Simulation summary

## Nb3SI4Cl3 (P3m1)
HSE06 with spin-orbit coupling results
computed band gap Eg: 1.46 eV

## Sr3GeO5 (#130)
r²SCAN results
computed direct band gap: 3.67 eV

## Nb3V2Ge3 (#193)
r²SCAN results
remark: the magnetic order is undecided
net magnetic moment μ: 0.05 μ_B/atom

## TiFe5 (#65)
r²SCAN results
average formation energy E_f for a vacancy set: 1.74 eV

## HgCd3Te4 (#121)
HSE06+D3 results
computed band gap Eg: 1.26 eV
measured: Cd0.75Hg0.25Te (alloy, F-43m): optical gap 1.03 eV (film, electrodeposited, annealed at 300 C, optical absorption)

## CaInO2Cl (#12)
r2SCAN+rVV10 results
computed band gap Eg: 3.44 eV

## GaCrO3 (#148)
r²SCAN results
net magnetic moment μ: 0.00 μ_B/atom

## PdCrTiO6 (#102)
r2SCAN+U results
mean atomic volume: 10.2 Å³ per atom